r²SCAN+U predicts that Au2NiMgO6 (#15) has an avg. Bader charge (Mg) of 1.77 e, an avg. Bader charge (Ni) of 1.44 e, an avg. Bader charge (Au) of 1.29 e and an avg. Bader charge (O) of -0.96 e.

r²SCAN+rVV10 predicts that TlSbP2S6 (P21) has an effective mass of electrons of 1.30 m_0.

r2SCAN predicts that ZnCo4Y (#216) has a net magnetization of 1.0 μ_B/atom.

r2SCAN gives TaPtAl (F-43m) a bulk modulus B of 190 GPa.

r2SCAN predicts that Y2Pt3GaGe4 (P-4m2) has an Y 4d projected DOS at the Fermi level (states/eV per Y atom) of 0.34, a Pt 5d projected DOS at the Fermi level (states/eV per Pt atom) of 0.15, a Ga 4s projected DOS at the Fermi level (states/eV per Ga atom) of 0.055, a Ga 4p projected DOS at the Fermi level (states/eV per Ga atom) of 0.12, a Ge 4s projected DOS at the Fermi level (states/eV per Ge atom) of 0.032 and a Ge 4p projected DOS at the Fermi level (states/eV per Ge atom) of 0.17.

r²SCAN+U predicts that Mn2GaO4 (P4122) has a largest local spin moment inside an integration sphere of 4.01 μB and a stabilization energy of the best altermagnetic state over the best competing magnetic state of -2.3 meV per magnetic atom.

HSE06 gives SrCoTaO5 (C2/c) a max abs(m) in Co atomic spheres of 2.93 μB and a max abs(m) in O atomic spheres of 0.17 μB.

r2SCAN predicts that ZnNiC4N4 (#132) has a m*_DOS (electrons) of 4.1 m_0, an effective density of states in the conduction band at room temperature of 2.1e+20 per cm³, an energy separation between the two lowest conduction bands of 0.00 eV, a m*_DOS,h of 23 m_0, an effective density of states in the valence band at room temperature of 2.7e+21 per cm³ and a valence-band separation Ev1 − Ev2 of 0.00 eV.